1. Mg at the Mo/TaN coincidence phase boundary, (110) plane of Mo against the Ta-terminated (0001) plane of WC-type TaN, one solute atom per 1.05 nm², matched at 15:14 surface cells, rotated by 0.4°, TaN strained by 1.4% and -0.7%: PBEsol (remark: the same calculation in r2SCAN missed its lab check; an idealized interface, with no sites tried inside the TaN) solute-induced change in the work of separation per solute atom in the Rice-Wang model, solute on the TaN side after fracture (negative = embrittling) -1.51 eV
2. Mg on the Al site at the Σ11 (113)[1-10] symmetric tilt grain boundary in L1_2 Al3Sc, one solute atom per 1.11 nm²: PBEsol (remark: not checked against measurements) Rice-Wang ΔW_sep per solute, most favorable free-surface site on either side of the fracture (< 0 embrittling) -0.52 eV
3. Pt solute at the Cu(111)∥BLG coincidence-lattice interface, one solute atom per 0.66 nm², matched at 12:13 surface cells, rotated by 16.1°, graphene strained by -1.5% and -1.5%: r2SCAN+rVV10 (remark: the same calculation in r2SCAN missed its lab check; an idealized interface, with no sites tried inside the graphene) Rice-Wang strengthening energy per solute atom (positive = strengthening, negative = embrittling), solute remaining on the Cu surface 0.06 eV, Δ(2γ_int), solute on the Cu fracture surface 0.01 J m-2
4. Sn segregated to the coincidence interface between Cu(001) and TiN(001), one solute atom per 0.83 nm², matched at 13:9 surface cells, rotated by 33.7°, TiN strained by 1.5% and 1.5%: RPBE (remark: the same calculation in r2SCAN missed its lab check; an idealized interface, with no sites tried inside the TiN) Rice-Wang strengthening energy per solute atom (positive = strengthening, negative = embrittling), solute remaining on the Cu surface -0.56 eV
5. Ru_Si at the coincidence-site interface between C54 TiSi2(001) and 3C-SiC(111) terminated by Si, one solute atom per 0.59 nm², matched at 3:7 surface cells, rotated by 10.7°, SiC strained by 1.6% and 1%, with a the shortest axis and c the longest: r²SCAN (remark: this method missed its lab check; an idealized interface, with no sites tried inside the SiC; may depend strongly on the coverage) solute-induced change in the work of separation per solute atom in the Rice-Wang model, solute on the TiSi2 side after fracture (negative = embrittling) 0.97 eV, change in work of separation per unit area, solute on the TiSi2 fracture surface 0.26 J m-2
6. Y at the Cu(111)/β-Si3N4(0001) coincidence interface, one solute atom per 0.50 nm², matched at 9:1 surface cells, rotated by 0°, Si3N4 strained by -0.3% and -0.3%: RPBE (remark: the same calculation in r2SCAN missed its lab check; an idealized interface, with no sites tried inside the Si3N4; the conductor would break within itself first; the fracture surfaces are metastable; includes a transfer of charge that parted faces wouldn't have) solute-induced change in the work of separation per solute atom in the Rice-Wang model, solute on the Si3N4 side after fracture (negative = embrittling) -0.67 eV
7. Mo segregated to the coincidence interface between Ru(0001) and N-terminated TaN(0001) in the WC structure, one solute atom per 1.01 nm², matched at 16:13 surface cells, rotated by 13.9°, TaN strained by 2.2% and 2.2%: r²SCAN (remark: this method missed its lab check; an idealized interface, with no sites tried inside the TaN; the fracture surfaces are metastable) Rice-Wang strengthening energy per solute atom (positive = strengthening, negative = embrittling), solute remaining on the Ru surface 0.47 eV, Δ(2γ_int), solute on the Ru fracture surface 0.07 J m-2
8. Hf-doped Σ7 (21-30)[0001] symmetric tilt grain boundary of hcp Ru, one solute atom per 0.61 nm²: RPBE (remark: only its sign in r2SCAN was checked against measurements; the host has moments that may be an artifact) Rice-Wang ΔW_sep per solute, most favorable free-surface site on either side of the fracture (< 0 embrittling) 0.32 eV
9. In at the coincidence-site interface formed by Mo(110) and 3C-SiC(111) with Si termination, one solute atom per 0.84 nm², matched at 6:5 surface cells, rotated by 19.5°, SiC strained by 2.3% and 0.2%: PBEsol (remark: the same calculation in r2SCAN missed its lab check; an idealized interface, with no sites tried inside the SiC; includes a transfer of charge that parted faces wouldn't have) solute-induced change in the work of separation per solute atom in the Rice-Wang model, solute on the SiC side after fracture (negative = embrittling) -2.45 eV
10. V at a Σ = 11 (332)[1-10] symmetric tilt GB in body-centred cubic Mo, one solute atom per 0.93 nm²: r²SCAN (remark: only its sign was checked against measurements) Rice-Wang ΔW_sep per solute, most favorable free-surface site on either side of the fracture (< 0 embrittling) -0.19 eV, areal change in separation energy caused by the solute, for the most favorable site on either fracture surface -0.03 J m-2
11. interstitial F at the Al-terminated θ-CuAl2(001)/N-terminated WC-type TaN(0001) coincidence interface, one solute atom per 1.08 nm², matched at 3:15 surface cells, rotated by 15°, TaN strained by 0.1% and -3.7%: PBEsol (remark: the same calculation in r2SCAN missed its lab check; an idealized interface, with no sites tried inside the TaN; it's nearly two separate defects in one place; the fracture surfaces are metastable; the conductor would break within itself first) solute-induced change in the work of separation per solute atom in the Rice-Wang model, solute on the TaN side after fracture (negative = embrittling) -1.43 eV
12. N at the coincidence interface of Cu(111) with N-terminated wurtzite AlN(000-1), one solute atom per 0.72 nm², matched at 13:9 surface cells, rotated by 13.9°, AlN strained by -2.2% and -2.2%: r²SCAN (remark: this method missed its lab check; an idealized interface, with no sites tried inside the AlN; the cell's two interfaces act on each other across the thin layer; the fracture surfaces are metastable; the conductor would break within itself first; includes a transfer of charge that parted faces wouldn't have) solute-induced change in the work of separation per solute atom in the Rice-Wang model, solute on the AlN side after fracture (negative = embrittling) -1.36 eV, change in work of separation per unit area, solute on the AlN fracture surface -0.30 J m-2
13. Mg at the Ir/TaN coincidence phase boundary, (111) plane of Ir against the Ta-terminated (0001) plane of WC-type TaN, one solute atom per 1.02 nm², matched at 16:13 surface cells, rotated by 13.9°, TaN strained by 2.7% and 2.7%: PBEsol (remark: the same calculation in r2SCAN missed its lab check; an idealized interface, with no sites tried inside the TaN; the conductor would break within itself first) solute-induced change in the work of separation per solute atom in the Rice-Wang model, solute on the TaN side after fracture (negative = embrittling) -0.03 eV
14. interstitial N at the coincidence interface of C54 TiSi2(001) with N-terminated TiN(111), one solute atom per 1.38 nm², matched at 7:19 surface cells, rotated by 4.2°, TiN strained by -3.1% and -3.6%, with a the shortest axis and c the longest: PBEsol (remark: the same calculation in r2SCAN missed its lab check; an idealized interface, with no sites tried inside the TiN; may depend strongly on the coverage; the conductor would break within itself first; the fracture surfaces are metastable) solute-induced change in the work of separation per solute atom in the Rice-Wang model, solute on the TiSi2 side after fracture (negative = embrittling) -1.12 eV
15. Zr dopant in an asymmetrical Σ9 [1-10] (111)/(-1-15) tilt grain boundary of FCC Cu, one solute atom per 1.00 nm²: r²SCAN (remark: only its sign was checked against measurements) Rice-Wang strengthening energy per solute atom (positive = strengthening, negative = embrittling), solute left at its as-cleaved site 0.48 eV, ΔW_sep (solute at its as-cleaved surface site) 0.08 J m-2
16. Fe segregated to the coincidence interface between Mo(001) and TiN(001), one solute atom per 0.79 nm², matched at 8:9 surface cells, rotated by 45°, TiN strained by -0.7% and -0.7%: RPBE (remark: the same calculation in r2SCAN missed its lab check; an idealized interface, with no sites tried inside the TiN) Rice-Wang strengthening energy per solute atom (positive = strengthening, negative = embrittling), solute remaining on the Mo surface 0.90 eV
17. Al substituting for Mo at the coincidence interface of tetragonal MoSi2(110) with β-Si3N4(0001), one solute atom per 0.53 nm², matched at 3:1 surface cells, rotated by 29.9°, Si3N4 strained by 3.1% and 2.8%: r²SCAN (remark: this method missed its lab check; an idealized interface, with no sites tried inside the Si3N4; the fracture surfaces are metastable; may not be fully relaxed; holds only for this coverage, as the guest rebuilds the face; includes a transfer of charge that parted faces wouldn't have) solute-induced change in the work of separation per solute atom in the Rice-Wang model, solute on the Si3N4 side after fracture (negative = embrittling) -0.98 eV, change in work of separation per unit area, solute on the Si3N4 fracture surface -0.30 J m-2
18. Ru at a Ni site of the [001] Σ5 (310) symmetric tilt grain boundary in C1 (CaF2-type) NiSi2, one solute atom per 0.92 nm²: RPBE (remark: not checked against measurements; the fracture surfaces are metastable; the cut leaves faces that lie above the crystal's plain ones) Rice-Wang strengthening energy per solute atom (positive = strengthening, negative = embrittling), solute left at its as-cleaved site 0.88 eV
19. In at the Rh(111)/β-Si3N4(0001) coincidence interface, one solute atom per 1.56 nm², matched at 25:3 surface cells, rotated by 30°, Si3N4 strained by 2% and 2%: r²SCAN (remark: this method missed its lab check; an idealized interface, with no sites tried inside the Si3N4; the host has moments that may be an artifact; may not be fully relaxed; the fracture surfaces are metastable; includes a transfer of charge that parted faces wouldn't have) solute-induced change in the work of separation per solute atom in the Rice-Wang model, solute on the Si3N4 side after fracture (negative = embrittling) 0.83 eV, change in work of separation per unit area, solute on the Si3N4 fracture surface 0.09 J m-2
20. interfacial P in the Rh(111)/SiO2(0001) coincidence interface (crystalline SiO2, α-quartz structure, O-terminated), one solute atom per 0.81 nm², matched at 13:4 surface cells, rotated by 13.9°, SiO2 strained by -1.5% and -1.5%: RPBE (remark: the same calculation in r2SCAN missed its lab check; an idealized interface, with no sites tried inside the SiO2; a lower, rearranged form isn't counted; may depend strongly on the coverage; the fracture surfaces are metastable; the bare oxygen-rich face may have a lower form) Rice-Wang strengthening energy per solute atom (positive = strengthening, negative = embrittling), solute remaining on the Rh surface -0.65 eV
21. Ru at the Σ7 (321)[-111] symmetric tilt grain boundary in fcc Ir, one solute atom per 0.83 nm²: RPBE (remark: only its sign in r2SCAN was checked against measurements) Rice-Wang ΔW_sep per solute, most favorable free-surface site on either side of the fracture (< 0 embrittling) -0.04 eV
22. W substituting for Si at the coincidence interface of tetragonal MoSi2(110) with Ti-terminated TiN(111), one solute atom per 0.71 nm², matched at 4:9 surface cells, rotated by 0.1°, TiN strained by 0.9% and 0.6%: PBEsol (remark: the same calculation in r2SCAN missed its lab check; an idealized interface, with no sites tried inside the TiN; the conductor would break within itself first) solute-induced change in the work of separation per solute atom in the Rice-Wang model, solute on the TiN side after fracture (negative = embrittling) 2.70 eV
23. P substituting for Al at the coincidence interface of Al3Sc(111) with Si-terminated 3C-SiC(111), one solute atom per 1.16 nm², matched at 4:13 surface cells, rotated by 13.9°, SiC strained by 4.1% and 4.1%: PBEsol (remark: the same calculation in r2SCAN missed its lab check; an idealized interface, with no sites tried inside the SiC; the conductor would break within itself first; includes a transfer of charge that parted faces wouldn't have) solute-induced change in the work of separation per solute atom in the Rice-Wang model, solute on the SiC side after fracture (negative = embrittling) -0.13 eV
24. Co replacing Ni at the Σ7 (321) symmetric tilt boundary about [-111] in CsCl-type NiAl, one solute atom per 0.92 nm²: r²SCAN (remark: not checked against measurements) Rice-Wang ΔW_sep per solute, most favorable free-surface site on either side of the fracture (< 0 embrittling) 0.01 eV, areal change in separation energy caused by the solute, for the most favorable site on either fracture surface 0.00 J m-2, FS segregation energy of the solute from a substitutional site in bulk NiAl, minimum-energy site on either fracture surface (negative = bound) -0.04 eV
25. P_Ti at the coincidence-site interface between C54 TiSi2(001) and Ru(0001), one solute atom per 0.79 nm², matched at 1:3 surface cells, rotated by 29.9°, Ru strained by 2% and 1.4%, with a the shortest axis and c the longest: RPBE (remark: the same calculation in r2SCAN missed its lab check; an idealized interface, with no sites tried inside the Ru; the conductor would break within itself first) solute-induced change in the work of separation per solute atom in the Rice-Wang model, solute on the TiSi2 side after fracture (negative = embrittling) -1.57 eV
26. Mn substituting for Si at the Σ5 (310)[001] symmetric tilt grain boundary in fluorite CoSi2, one solute atom per 0.89 nm²: PBEsol (remark: not checked against measurements; the fracture surfaces are metastable) Rice-Wang strengthening energy per solute atom (positive = strengthening, negative = embrittling), solute left at its as-cleaved site -0.04 eV
27. Ni substituting for Ti at the (113) twin boundary in C54 TiSi2, one solute atom per 0.72 nm², with a the shortest axis and c the longest: PBEsol (remark: not checked against measurements; the fracture surfaces are metastable) Rice-Wang ΔW_sep per solute, most favorable free-surface site on either side of the fracture (< 0 embrittling) -0.51 eV
28. titanium at the Σ9 (114)[1-10] symmetric tilt grain boundary in bcc tungsten, one solute atom per 0.85 nm²: RPBE (remark: only its sign in r2SCAN was checked against measurements) Rice-Wang strengthening energy per solute atom (positive = strengthening, negative = embrittling), solute left at its as-cleaved site -0.02 eV
29. C at the Ru(0001)/N-terminated wurtzite AlN(000-1) coincidence interface, one solute atom per 0.76 nm², matched at 4:3 surface cells, rotated by 30°, AlN strained by 0.5% and 0.5%: r²SCAN (remark: this method missed its lab check; an idealized interface, with no sites tried inside the AlN; includes a transfer of charge that parted faces wouldn't have) solute-induced change in the work of separation per solute atom in the Rice-Wang model, solute on the AlN side after fracture (negative = embrittling) -1.84 eV, change in work of separation per unit area, solute on the AlN fracture surface -0.39 J m-2
30. yttrium at the coincidence-lattice interface between the (111) face of Cu and the (0001) face of Ru, one solute atom per 0.72 nm², matched at 13:12 surface cells, rotated by 16.1°, Ru strained by -2.7% and -2.7%: RPBE (remark: the same calculation in r2SCAN missed its lab check; an idealized interface, with no sites tried inside the Ru; the conductor would break within itself first) Rice-Wang strengthening energy per solute atom (positive = strengthening, negative = embrittling), solute remaining on the Cu surface -0.32 eV
31. W solute at the Mo(110)∥BLG coincidence-lattice interface, one solute atom per 1.12 nm², matched at 16:22 surface cells, rotated by 6.2°, graphene strained by -0.1% and -2.6%: r2SCAN+rVV10 (remark: the same calculation in r2SCAN missed its lab check; an idealized interface, with no sites tried inside the graphene) Rice-Wang strengthening potency per solute atom for solute remaining on graphene after fracture (negative for an embrittler) 7.79 eV, change in the ideal work of separation per unit area, solute on the graphene side of the fracture 1.12 J m-2
32. Ti substituting for Co at the coincidence interface of Si-terminated CoSi2(111) with Si-terminated 3C-SiC(111), one solute atom per 1.10 nm², matched at 9:13 surface cells, rotated by 13.9°, SiC strained by 1.5% and 1.5%: RPBE (remark: the same calculation in r2SCAN missed its lab check; an idealized interface, with no sites tried inside the SiC; may depend strongly on the coverage) solute-induced change in the work of separation per solute atom in the Rice-Wang model, solute on the CoSi2 side after fracture (negative = embrittling) 0.04 eV